We ran r²SCAN on KNaRuO₄ (space group Pna2₁, orthorhombic) (remark: the crystal is unstable) and found that its O₂ release energy is 0.84 eV per molecule.
We ran r2SCAN+D4 on S₆O₁₈ (space group R3̄, rhombohedral) (species: O2, start: crystal) (remark: the crystal is unstable) and found that its O₂ release energy is 2.71 eV per molecule.
When SrAcFePaO₆ (space group Pc, monoclinic) is calculated with r2SCAN+U (remark: the crystal is unstable), the O₂ release energy is 3.18 eV per molecule.
We ran HSE on BaCeO₃ (space group Pnma, orthorhombic) and found that its O₂ release energy is 7.20 eV per molecule and its first-step weight loss due to O₂ release is 1.2 %.
When LaCuO₃ (space group Pm3̄m, cubic) is calculated with r²SCAN (remark: the crystal is unstable), the O₂ release energy is 1.26 eV per molecule.
We ran r2SCAN+U on La₂FeAlO₆ (space group R3̄, rhombohedral) (remark: the crystal is unstable) and found that its O₂ release energy is 6.14 eV per molecule.
When CoCO₃ (space group R3̄c, rhombohedral) is calculated with r2SCAN+U, the O₂ release energy is 5.08 eV per molecule and the first-step weight loss due to O₂ release is 40.4 %.
When Ni₃(PO₄)₂ (space group Cmce, orthorhombic) is calculated with r2SCAN+U (remark: the crystal is unstable), the O₂ release energy is 5.11 eV per molecule.
We ran r²SCAN on Ra₂BaIrO₆ (space group P1̄, triclinic) and found that its O₂ release energy is 4.22 eV per molecule and its first-step weight loss due to O₂ release is 5.5 %.
We ran r²SCAN on LiBa₄LaIr₂O₁₂ (space group R3̄m, rhombohedral) and found that its O₂ release energy is 3.65 eV per molecule and its first-step weight loss due to O₂ release is 2.8 %.
When Sn2PO4 (space group C2) is calculated with r2SCAN+rVV10 (remark: the crystal is unstable), the O₂ release energy is 6.13 eV per molecule.
When CaBi(AsO₄)Cl₂ (space group P1̄, triclinic) is calculated with r2SCAN+rVV10 (remark: the crystal is unstable), the O₂ release energy is 1.75 eV per molecule.